{"formula": "Zn2Ba2OSe2F2", "sg": "I4/mmm, no. 139", "xc": "r2SCAN meta-GGA", "hole mass (harmonic mean over directions) [m_e]": 2.036}